DFT results

Calculations on an isolated sheet of orange mercury diiodide (I4_1/amd, #141) (1 layer) with r2SCAN+D3(BJ) yield a conduction-band effective mass of 0.45 m_0. With hybrid DFT (HSE06), we obtain for YInAl2 (P4/mmm, #123) a computed E_gap of 0.0 eV.